Within r²SCAN ΔSCF on r²SCAN+rVV10 geometries, a C atom (in C2H6Al; bonded to 3 H and Al, and to Ru of the surface) of the adsorbed product of the step AlMe3 → AlMe2* + Me* on bare Ru(0001) (coverage 0.99 per nm²) (remark: not checked against measurements; the product may have lower forms) is found to have a C 1s core-electron binding energy shift (ΔCEBE) relative to C attached to 3 H and Al in an isolated Al(CH3)3 molecule, once the adsorbate-free surface's work function is added of -0.84 eV, an initial-state part of the C 1s shift (relative to C bonded to 3 H and Al in gaseous AlMe3, after adding the adsorbate-free surface's work function) of 2.23 eV and a final-state (screening) part of the C 1s shift (relative to C bonded to 3 H and Al in gaseous AlMe3, after adding the adsorbate-free surface's work function) of -3.07 eV.

A C atom (bonded to H and 2 C) of intact adsorbed aniline on RuAl(110) (clean surface) (adsorbed at a surface density of 1.00 × 10¹⁴ per cm²) was studied in RPBE ΔSCF on r²SCAN+rVV10 geometries (remark: not checked against measurements), where its C 1s core-level shift relative to C bonded to H and 2 C in gas-phase aniline (heavy-atom neighbors at 1.39 and 1.40 Å), with the work function of the adsorbate-free surface added equals -0.88 eV.